Relaxed structures from a DFT study of cleavage through a sheet of O on Si sites in the (001) plane of MoSi2 (I4/mmm); C11b structure, 2.44 O per nm² or 1 per 4 primitive cells of the plane, neutral cell, cut between atomic planes 1.33 Å apart, with Si outermost on both sides

They can include metastable forms, forms that only their symmetry keeps from distorting, and reference structures, such as a clean host or a free molecule. Many lattices were held, and may come from another functional. Learned potentials proposed many of the starting structures, and made any amorphous part.

A slab (12 Mo, 1 O and 23 Si atoms), relaxed in r2SCAN with the first 12 atoms held:
36
Lattice="6.4041 0 0 0 6.4041 0 0 0 22.9" pbc="T T F"
Si 1.601 1.6 10.159
Si 4.803 1.6 10.159
Si 1.601 4.802 10.159
Si 4.803 4.802 10.159
Mo 0 3.201 11.446
Mo 3.202 3.201 11.446
Mo 0 6.403 11.446
Mo 3.202 6.403 11.446
Si 1.601 1.6 12.734
Si 4.803 1.6 12.734
Si 1.601 4.802 12.734
Si 4.803 4.802 12.734
Si 0 3.201 6.356
Si 3.202 3.201 6.356
Si 0 6.403 6.36
Si 3.202 6.403 6.356
Mo 1.601 1.6 7.575
Mo 4.803 1.6 7.575
Mo 1.601 4.802 7.575
Mo 4.803 4.802 7.575
Si 0 3.201 8.845
Si 3.202 3.201 8.843
Si 0 6.403 8.848
Si 3.202 6.403 8.845
Si 0.005 3.201 14.043
Si 3.196 3.201 14.014
Si 0.004 6.403 14.018
Si 3.202 6.403 14.043
Mo 1.597 1.594 15.323
Mo 4.803 1.603 15.325
Mo 1.597 4.808 15.323
Mo 4.803 4.8 15.325
O 3.228 3.201 15.869
Si 6.394 6.403 16.501
Si 0.008 3.201 16.589
Si 3.205 6.403 16.589

A slab (12 Mo, 1 O and 23 Si atoms), relaxed in r2SCAN with the first 12 atoms held:
36
Lattice="6.4041 0 0 0 6.4041 0 0 0 22.9" pbc="T T F"
Si 1.602 1.601 10.159
Si 4.804 1.601 10.159
Si 1.602 4.803 10.159
Si 4.804 4.803 10.159
Mo 0.001 0 11.446
Mo 3.203 0 11.446
Mo 0.001 3.202 11.446
Mo 3.203 3.202 11.446
Si 1.602 1.601 12.734
Si 4.804 1.601 12.734
Si 1.602 4.803 12.734
Si 4.804 4.803 12.734
Si 0.001 0.001 6.364
Si 3.203 0.001 6.358
Si 0.001 3.203 6.364
Si 3.203 3.198 6.361
Mo 1.602 1.601 7.571
Mo 4.804 1.601 7.571
Mo 1.603 4.804 7.569
Mo 4.803 4.804 7.569
Si 3.203 3.204 8.849
Si 3.203 6.403 8.848
Si 0.001 3.204 8.851
Si 0.001 6.403 8.851
Si 3.203 0.038 14.04
Si 0.001 3.223 14.029
Si 0.001 6.4 14.03
Si 3.203 3.163 14.125
Mo 1.578 1.583 15.314
Mo 4.827 1.583 15.314
Mo 1.613 4.821 15.335
Mo 4.792 4.821 15.335
Si 0.001 0.03 16.483
Si 0.001 3.173 16.477
Si 3.203 0.347 16.715
O 3.203 5.083 16.801

A periodic cell of the crystal with a sheet of the guest (12 Mo, 1 O and 23 Si atoms), relaxed in r2SCAN with its height free:
36
Lattice="6.4041 0 0 0 6.4041 0 -1.601 -1.601 11.7824" pbc="T T T"
Si -0.047 -0.047 0.689
Si 3.249 -0.048 0.688
Si -0.048 3.249 0.688
Si 3.25 3.25 0.687
Mo 1.601 1.601 1.985
Mo 4.803 1.601 2.017
Mo 1.601 4.803 2.017
Mo 4.803 4.803 2.053
Si 0.002 0.002 3.282
Si 3.2 0.002 3.284
Si 0.002 3.2 3.284
Si 3.2 3.2 3.279
Si 1.596 1.596 4.611
Si 4.807 1.597 4.62
Si 1.597 4.807 4.62
Si 4.807 4.807 4.604
Mo 0.001 0.001 5.917
Mo 3.2 0.002 5.931
Mo 0.002 3.2 5.931
Mo 3.2 3.2 5.908
Si 1.593 1.593 7.212
Si 4.811 1.592 7.209
Si 1.592 4.811 7.209
Si 4.812 4.812 7.204
Si 3.206 3.206 8.42
Si 0 0 8.531
Si 3.202 0 8.541
Si 0 3.202 8.541
Mo 1.586 1.586 9.849
Mo 4.818 1.586 9.849
Mo 1.586 4.818 9.849
Mo 4.818 4.818 9.849
O 3.202 3.202 10.177
Si 0 0 11.154
Si 3.202 -0.001 11.198
Si -0.001 3.202 11.198
